According to DFT (r2SCAN), PtSc4Si4 [No. 12] has a ρ_calc of 5.08 g cm⁻³, an energy relative to the most stable decomposition products of 24 meV/atom, a cohesive energy of 5.49 eV atom⁻¹ and a DOS(E_F) of 0.50 per eV per atom.

At the DFT (r2SCAN) level, ScIn4N5 [Pmc21] shows a ρ_calc of 6.22 g cm⁻³, an energy relative to the most stable decomposition products of 57 meV/atom and a cohesive energy of 4.22 eV atom⁻¹.

According to DFT (PBEsol), AuReTaTi [No. 129] has a ρ_calc of 15.70 g cm⁻³, an energy relative to the most stable decomposition products of 137 meV/atom and a DOS(E_F) of 0.73 per eV per atom.

At the r2SCAN+rVV10 level, Zn2Ni2CoP2S2 [No. 160] shows a ρ_calc of 5.06 g cm⁻³, an energy relative to the most stable decomposition products of 156 meV/atom, a cohesive energy of 4.06 eV atom⁻¹ and a DOS(E_F) of 0.29 per eV per atom.

According to DFT (r2SCAN), Zr4N5 [C2/m] has a ρ_calc of 6.07 g cm⁻³, a cohesive energy of 7.03 eV atom⁻¹ and a DOS(E_F) of 0.221 per eV per atom.

According to DFT (r2SCAN), Mo4B [No. 63] has a ρ_calc of 9.68 g cm⁻³, an energy relative to the most stable decomposition products of 19 meV/atom, a cohesive energy of 5.93 eV atom⁻¹ and a DOS(E_F) of 0.56 per eV per atom.

According to r2SCAN+rVV10, ZrRhTe4 [No. 10] has a ρ_calc of 7.26 g cm⁻³, an energy relative to the most stable decomposition products of 139 meV/atom, a cohesive energy of 4.27 eV atom⁻¹ and a DOS(E_F) of 0.24 per eV per atom.

According to r2SCAN+rVV10, ScSr2O3Cl [No. 12] has a ρ_calc of 4.35 g cm⁻³, an energy relative to the most stable decomposition products of 67 meV/atom and a cohesive energy of 5.89 eV atom⁻¹.

According to DFT (r2SCAN), NbCuO4 [No. 13] has a ρ_calc of 5.62 g cm⁻³, an energy relative to the most stable decomposition products of 109 meV/atom and a cohesive energy of 5.45 eV atom⁻¹.

According to DFT (r2SCAN), Hg2CaCl6 [No. 162] has a ρ_calc of 4.55 g cm⁻³, an energy relative to the most stable decomposition products of 50 meV/atom and a cohesive energy of 2.59 eV atom⁻¹.

According to DFT (r2SCAN), TaAu2 [P4/nmm] has a ρ_calc of 18.10 g cm⁻³, an energy relative to the most stable decomposition products of -2 meV/atom, a cohesive energy of 5.03 eV atom⁻¹ and a DOS(E_F) of 0.35 per eV per atom.

According to DFT (r2SCAN), VLa6N [No. 13] has a ρ_calc of 5.99 g cm⁻³, a cohesive energy of 4.39 eV atom⁻¹ and a DOS(E_F) of 0.88 per eV per atom.